Q: What does DFT-r2SCAN give for a sheet of ordered Sn$_{0.5}$Ge$_{0.5}$SSe (P2$_{1}$/m) (4 layers thick)?
A: The reciprocal of the direction-averaged inverse hole effective mass is 0.446 mₑ.